Computed values

Within HSE06 with spin–orbit coupling, hexagonal WMoS₄ (No. 187) is found to have an intrinsic Seebeck coefficient at 900 K of -71 uV/K.

monoclinic Sr₂Ag₂ZrS₅ (No. 12) was studied in HSE06 with spin–orbit coupling, where its undoped thermopower at 600 K with ∇T along the direction of best electrical conduction equals -280 uV/K, its undoped thermopower at 900 K with ∇T along the direction of best electrical conduction equals -303 uV/K, its Seebeck coefficient S of the undoped material at 600 K along the axis of second-highest conductivity equals 353 uV/K, its Seebeck coefficient S of the undoped material at 900 K along the axis of second-highest conductivity equals 222 uV/K, its thermopower S at 600 K (undoped, direction of third-highest electrical conductivity) equals 91 uV/K and its thermopower S at 900 K (undoped, direction of third-highest electrical conductivity) equals 141 uV/K.

Within HSE06 with spin–orbit coupling, monoclinic TlCu₃Se₂ (No. 12) is found to have a thermopower S at 300 K (undoped, direction of third-highest electrical conductivity) of -552 uV/K, a thermopower S at 600 K (undoped, direction of third-highest electrical conductivity) of -471 uV/K and a thermopower S at 900 K (undoped, direction of third-highest electrical conductivity) of -404 uV/K.

Within r²SCAN with spin–orbit coupling, K4BeP2 (R-3m) is found to have a thermoelectric power of the undoped crystal parallel to the a axis at 900 K of -758 uV/K and an intrinsic Seebeck coefficient along the c axis at 900 K of -872 uV/K.

Within HSE06 with spin–orbit coupling, SrPtGe3 (I4mm) is found to have an intrinsic Seebeck coefficient at 300 K of -2 uV/K, an intrinsic Seebeck coefficient at 600 K of -6 uV/K and an intrinsic Seebeck coefficient at 900 K of -9 uV/K.

CdSnAsP (R3m) was studied in r²SCAN with spin–orbit coupling (remark: The undoped crystal's own electrons and holes change the coefficient by 10 μV/K or more up to 10²⁰ per cm³ at 300 K, up to 10²⁰ at 600 K and up to 10²⁰ at 900 K, and the second set's often at heavier doping and lower temperature too. Those values, of which some even have their sign reversed, hang on the overlap, and on giving electrons and holes the same relaxation time. r2SCAN can close a real gap. HSE06 gives these bands a gap of 0.05 eV), where its intrinsic Seebeck coefficient at 300 K equals -31 uV/K, its intrinsic Seebeck coefficient at 600 K equals -36 uV/K and its intrinsic Seebeck coefficient at 900 K equals -52 uV/K.

Within r²SCAN with spin–orbit coupling, Cu2In2SiS6 (Cc) (remark: The undoped crystal's own electrons and holes change the coefficient by 10 μV/K or more up to 10¹⁸ per cm³ at 600 K and up to 10¹⁹ at 900 K, and the second set's often at heavier doping and lower temperature too. Those values, of which some even have their sign reversed, hang on the gap, and on giving electrons and holes the same relaxation time. r2SCAN usually makes a gap too narrow. HSE06 gives these bands a gap of 1.69 eV) is found to have an undoped thermopower at 600 K with ∇T along the direction of best electrical conduction of -614 uV/K, an undoped thermopower at 900 K with ∇T along the direction of best electrical conduction of -422 uV/K, a Seebeck coefficient S of the undoped material at 600 K along the axis of second-highest conductivity of -492 uV/K, a Seebeck coefficient S of the undoped material at 900 K along the axis of second-highest conductivity of -400 uV/K, a thermopower S at 600 K (undoped, direction of third-highest electrical conductivity) of -570 uV/K and a thermopower S at 900 K (undoped, direction of third-highest electrical conductivity) of -347 uV/K.

Within HSE06 with spin–orbit coupling, triclinic Cu₂InAlSe₂S₂ (No. 1) is found to have an intrinsic Seebeck coefficient at 900 K of -642 uV/K.